[LDA] HP3-SiS2, -1.5% biaxial strain in the (001) plane: lowest optical-branch frequency at the BZ center (negative for an imaginary mode) = 121.2 cm⁻¹, average electronic part of the relative permittivity = 5.853, orientationally averaged refractive index in the long-wavelength limit = 2.419, optical anisotropy Δn (ne − no) = 0.051